At the PBEsol level, the band of the antisymmetric Si-O stretch of O bonded to two Si (one mode per cell) at the reacting site after the step O-H* + Si2Cl6 → O-Si(SiCl3)Cl2* + HCl (SiCl3 = trichlorosilyl) on amorphous SiO2 with 4.1 OH/nm² (1.5 nm² cell) (remark: such values missed their lab check in r2SCAN+rVV10; one small patch, and a learned potential made the glass; the product may have lower forms) shows a harmonic wavenumber of 1109 cm-1. According to rev-vdW-DF2, the decomposition of surface-bound CO2 to surface-bound CO and O on Mo(110) already carrying 6.2 O adatoms per nm² (1.12 nm² cell) (remark: the layer rearranges into a higher form than its reference, and a lower one may exist) has a C-O distance in the transition state (breaking bond) of 1.62 Å, a magnitude of the transition state's imaginary frequency (rigid slab) of 329 cm-1, a net Bader charge on the adsorbate in the transition state of -1.37 e and a zero-point correction to the forward barrier of -0.06 eV. According to HSE06 ΔSCF on r2SCAN+rVV10 geometries, an Al atom (bonded to 3 Cl, and to N of the surface) of intact adsorbed AlCl3 on amorphous Si3N4 with 4.3 NH2 and 4.3 NH per nm² (coverage 0.86 per nm²) (remark: its lab check passed, but had no case like this; one small patch, and a learned potential made the glass; the surface is metastable, as it has a lower form; its calibration, in a metal, may not carry over) has a core-level Al 2p3/2 binding energy (from the vacuum level of the adsorbate-free surface, calibrated to one measured line) of 78.75 eV. At the RPBE level, Ga GB diffusion in fcc Al (along the Σ7 (321)[-111] symmetric tilt GB) (remark: the same calculation in r2SCAN missed its lab check) shows an activation energy including any defect formation (along [-111]) of 0.77 eV and an activation energy including any defect formation (along [1-45]) of 0.77 eV.